the gas-phase dissociation RhCp(cod) → Rh(cod) + Cp, cod: 1,5-cyclooctadiene by ωB97M-V//ωB97X-D3(BJ) (remark: not checked against measurements) => BDE(0 K) 3.93 eV
gaseous Ti(NMe2)4(OH2) by PBE0-D3(BJ) => dipole moment of the molecule, μ 2.51 D, HOMO energy, E_HOMO -5.97 eV, calculated frontier orbital energy gap 5.35 eV, ZPVE 920.8 kJ/mol, absolute entropy at 298 K (standard state) 672 J/(mol K), harmonic wavenumber of the strongest infrared band 2969 cm^-1
bare Mo(110) vs. a-SiO2 (4.1 OH/nm²), initial uptake of bis(ethylbenzene)molybdenum after the inhibitor acetic acid (100 Pa; a full layer wherever it stays), precursor partial pressure 10 Pa by transition-state theory on rev-vdW-DF2//r2SCAN+rVV10 (no better than guessing on published processes) (remark: this method missed its lab check on sticking probabilities; first steps on ideal surfaces, not a film's selectivity; one patch of a glass that a learned potential made; the slab has a lower form; this approach missed its lab check on selectivity; uptake on SiO2 is rough) => log10[uptake rate on Mo(110) / uptake rate on SiO2] at 150 °C 0.9
Ge-Ge bond breaking by HF in aqueous germanium etching (cluster model Ge(GeH3)2(OH)-GeH3), with 3 extra water molecules treated explicitly, 1 mol L⁻¹ etchant, direct pathway involving no adduct by PBE0-D3(BJ)/SMD//B3LYP-D4 (remark: this method missed its lab check; the change with temperature is unreliable; ωB97M-V's barriers for Ge and SiGe are far above those from measured etch rates) => per-bond log10 TST rate (rate in s⁻¹) for 1 M etchant at T = 80 °C -9.0
bilayer SnSe2 (antiparallel, AbC AcB stacking), 1 GPa out-of-plane compression, bottom-to-top site notation, anions capitalized by HSE06 on r2SCAN+rVV10 geometries (remark: not checked against measurements) => calculated energy gap 1.31 eV
HNMe2 adsorbed on hydroxylated bixbyite In2O3(111), with 3.4 bridging OH per nm², undissociated, 0.56 molecules/nm² by RPBE-D3//r2SCAN+rVV10 (remark: not checked against measurements) => adsorption energy, defined as E(adsorbate/surface) − E(surface) − E(free adsorbate) -1.11 eV
bare Ru(0001) slab, reaction [C3H7O]* + HfCl4 → Cl* + [C3H7O]HfCl3* at a full inhibitor layer of isopropanol (bound by iPrOH → C3H7O* + ½ H2; 3.8 per nm²), less one molecule per cell,, 1.57 nm² supercell by r2SCAN+rVV10 (remark: an unconfirmed saddle) => reacting Hf-O distance at the transition state 1.98 Å, reacting Hf-Cl distance at the transition state 3.09 Å, reacting Cl-Ru distance at the transition state 2.49 Å
Si, nearest-neighbor Ge_Si–V_Si pair, M_tot = 0 μ_B at q = +2, M_tot = 1 μ_B at q = +1 by DD-r2SCAN (remark: such values missed their lab check) => PL FWHM (0 K, electron capture, initial charge +2) 0.08 eV